| formula | symmetry | theory | remark | heat of formation [eV per atom] |
|---|---|---|---|---|
| AlFeO3 | R3c | DFT (r2SCAN) | not the ground state; doubtful: it includes the strain energy of another functional's geometry | -2.38 |